DFT results

Task: estimate the HSE06 result for the S_C–S_C complex in diamond (carbon) (charge +1, spin 1/2, about C2h symmetry, nucleus: C with 4 C at 1.51 to 1.56 Å, 2.56 Å from the atom with the most spin, mean of 4 alike).
Answer: isotropic ¹³C hyperfine coupling a 9.91 MHz, axial ¹³C hyperfine coupling b (A∥ = a + 2b) 1.65 MHz, net spin on the atom (in its Voronoi cell) 0.013 electrons, net s spin on the atom (in its PAW sphere) 0.001 electrons and net p spin on the atom (in its PAW sphere) 0.005 electrons

Task: estimate the PBEsol on HSE06 geometries result for the O_C–Si_C complex in 4H-carborundum in P6_3mc (4H polytype, charge +1, spin 1/2, on the hexagonal site of C and the quasi-cubic site of C, about Cs symmetry, nucleus: C with 4 Si at 1.87 to 1.88 Å, 1.87 Å from the atom with the most spin) (remark: this charge is never the stable one).
Answer: isotropic ¹³C hyperfine coupling a 6.21 MHz, axial ¹³C hyperfine coupling b (A∥ = a + 2b) 3.54 MHz and net spin on the atom (in its Voronoi cell) 0.043 electrons